* cubic gallium(III) arsenide, Si–Si complex (SiAs–SiAs), q = -1, S = 1/2, approximately C_2v symmetry: HSE06 (remark: probably depends on the cell's size) total net spin on arsenic atoms 0.46 electrons, total net spin on gallium atoms 0.24 electrons, total net spin on silicon atoms 0.29 electrons
* Nb_2 on hydroxylated α-Al2O3(0001) (15.3 bridging OH nm⁻²), most stable isomer lying flat on the surface: r2SCAN+rVV10 (remark: may include a change of the surface itself) r_min(Nb-Nb) within the cluster 2.11 Å, shortest adsorbate–O(surface) distance 2.27 Å, total Bader charge of the cluster 0.19 e, Σm_Hirshfeld over the cluster atoms (spin only) 0.0 μB, cluster–support adhesion energy, E_adh (gas-phase cluster fixed in the adsorbed geometry as reference, positive for binding) 2.05 eV
* 4H-silicon carbide, P–Si complex (PC–SiC), 4H polytype, charge +1, on the C site with 4 Si at 1.88 to 1.90 Å and the C site with 4 Si at 1.89 Å, atom: P with 4 Si at 2.13 to 2.15 Å, part of the defect: PBEsol ΔSCF on r2SCAN geometries (remark: such values missed their lab check, which had only other elements) P 2p core-level shift with respect to P_Si in the +1 charge state -2.88 eV
* amorphous In-Zn oxide (In:Zn = 1:3), O atom (bonded to 3 In and 1 Zn; 2.72 Å from the defect) at an O vacancy holding one H (charge -1; as H on metal; the missing O was bonded to 1 In and 3 Zn; nearest metals Zn at 1.3 Å, In at 2.0 Å, Zn at 2.1 Å, Zn at 2.3 Å and Zn at 3.1 Å): r2SCAN (remark: such values missed their lab check; a learned potential made the glass; it may ionize in a larger cell; metals trap two of the electrons, and in HSE06 such forms are almost never as stable as charge +1) ¹⁷O NMR quadrupolar coupling parameter C_Q 1.62 MHz, quadrupolar asymmetry 0.64
* germanium (100) (clean p(2×2) asymmetric-dimer starting surface, HCl uptake 4.7 nm⁻²), recoil ejection of Cl from the surface, single trajectory, topmost Cl bonded to 1 surface Ge atom and given 4.224 eV of kinetic energy along the outward normal, 1.28 nm² supercell, T = 0 K: r2SCAN molecular dynamics rise in potential energy 12.9 fs into the simulation 0.97 eV, rise in potential energy 23.84 fs into the simulation 1.80 eV, rise in potential energy 41.44 fs into the simulation 2.63 eV, rise in potential energy 61.24 fs into the simulation 3.09 eV, rise in potential energy 85.44 fs into the simulation 3.37 eV
* (101)-oriented α-cristobalite SiO2 with a single-silanol surface concentration of 4.9 × 10¹⁴ cm⁻², C atom (in a molecule with no bond to the surface; bonded to 3 C and Ir) of intact adsorbed (1,3-cyclohexadiene)(methylcyclopentadienyl)iridium, adsorbate coverage of 0.61 per nm²: PBEsol ΔSCF on r2SCAN+rVV10 geometries (remark: its lab check passed, but had no case like this) E_B(C 1s) (adsorbate-free surface E_vac = 0, calibrated to one experimental line) 290.45 eV
* the reaction MoO2(acac)2* → MoO2(CH3C(O)CHC(CH2)O)(acac)* + H* on Mo(321) precovered with 7.8 H per nm², 1.67 nm² cell, acac: acetylacetonate: harmonic transition-state theory on r2SCAN+rVV10//rev-vdW-DF2 (remark: the same calculation in rev-vdW-DF2 missed its lab check on clean surfaces' barriers; the barrier may be far too high, as the path may not begin at the reactant's lowest pose; may be too fast, as any rise to the separated fragments isn't counted; further bonds break past the saddle) log10 k_f(200 °C) in s⁻¹ 4.3, log10 k_f(300 °C) in s⁻¹ 5.9, log10 k_f(400 °C) in s⁻¹ 6.9, decadic logarithm of the reactive sticking coefficient at 300 °C in the absence of blocking by the layer 0.0
* CH3CHOH adsorbed on Ru(0001) precovered with 5.9 Cl per nm², 1.02 nm² cell: rev-vdW-DF2 net atoms-in-molecules (AIM) charge of the adsorbate -0.15 e, ΔΦ (after minus before adsorption) -0.13 eV, maximum harmonic vibrational wavenumber of the adsorbate 3111 cm^-1
* paraguanajuatite (Bi₂Se₃), Ir dopant on a Bi site, growth conditions chosen to minimise the dopant's formation energy, chemical potentials of -0.17 eV (Ir) and -0.29 eV (Bi) referenced to the elements: r2SCAN+rVV10 with HSE06 band edges (remark: the defect may not keep this charge in a larger cell; not checked against measurements) defect formation energy at the valence band maximum (q = +4) 1.95 eV, defect formation energy at the valence band maximum (q = +3) 1.70 eV, defect formation energy at the valence band maximum (q = +2) 1.49 eV
* bixbyite In2O3 [Ia-3], Mg on In's site next to interstitial F, charge -1, spin 1/2, on the In site with 6 O at a mean 2.18 Å, about C1 symmetry, nucleus: O with 3 In at 2.12 to 2.18 Å and 1 Mg at 2.19 Å, 2.61 Å from the atom with the most spin: r2SCAN on HSE06 geometries (remark: a lower, rearranged state exists; in a test radical the isotropic part was over 25% off the all-electron value) isotropic hyperfine interaction with the oxygen-17 nucleus -23.1 MHz, ¹⁷O anisotropic HFCC A_aniso (A∥ = A_iso + 2A_aniso) -15.8 MHz
* W(110), with half a layer of O in threefold hollows (2×1), Cl atom (in Cl3Hf; bonded to Hf, and to W of the surface) of reacted HfCl4 (split into Cl3Hf (on O and W) and Cl (on W)), coverage 0.88 per nm²: r2SCAN+rVV10 (remark: other products may be lower) d(Cl–Hf) 2.46 Å, adsorbate–substrate bond distance d(Cl–W) 2.65 Å, perpendicular height above the outermost heavy atom of the adsorbate-free substrate 1.5 Å
* a-In-Zn-O (cation ratio In:Zn = 1:2), Zn atom (bonded to 4 O at 1.99 to 2.04 Å) (the higher in coupling of 2 such), non-defective cell, melt-quench realization 5: HSE06 on r2SCAN geometries (remark: such values missed their lab check; a learned potential made the glass) ⁶⁷Zn quadrupole coupling C_Q (eQV_zz/h) 17.8 MHz
* a-In-Zn-O (cation ratio In:Zn = 2:1), In atom (bonded to 6 O; 2.78 Å from the defect) at interstitial H (charge +1; as a hydroxyl; nearest metals In at 2.5 Å, In at 2.6 Å, Zn at 2.7 Å, In at 2.8 Å and Zn at 2.9 Å): LAK on r2SCAN geometries (remark: such values missed their lab check, which had only other elements; a learned potential made the glass) QCC C_Q for In-115 166 MHz
* the aqueous oxidation of the Ge-Ge bond of Ge(OGeH3)3-GeH3 (a cluster model of germanium under its native oxide) by HO2⁻, 3 further explicit waters, etchant at 1 mol/L, multistep oxidation: LC-ωPBE-D3(BJ)/SMD//B3LYP-D4 (remark: this method missed its lab check; ωB97M-V's barriers for Ge and SiGe are far above those from measured etch rates) effective activation Gibbs energy at 25 °C (maximum rise above the lowest preceding minimum, reactants included) 106.5 kJ mol⁻¹, log10(k_Eyring/s⁻¹) per bond at 25 °C with 1 mol/L etchant -5.9
* zinc-blende ZnS(110) slab bearing two intact H2S, one SH and one H for every three surface Zn atoms, band of the free S-H stretch of hydrogen-bonded SH2 bonded to Zn (mixed with the S-H stretch of SH bonded to Zn; one mode per cell), in-plane cell area of 1.2 nm²: PBEsol (remark: not checked against measurements; rough, from few k-points) I_IR per cell (in-plane, x + y) 16 km/mol
* amorphous In-Ga-Zn oxide (In:Ga:Zn = 10:1:1), Zn atom (bonded to 4 O; 2.75 Å from the defect) at interstitial H (charge -1; as H on metal; nearest metals In at 1.8 Å, Zn at 2.7 Å, In at 2.9 Å, In at 3.3 Å and Ga at 3.3 Å): r2SCAN (remark: such values missed their lab check; a learned potential made the glass; the structure isn't a minimum in HSE06; usually not the lowest form at this charge) ⁶⁷Zn quadrupole coupling C_Q (eQV_zz/h) 30.1 MHz, quadrupolar asymmetry 0.68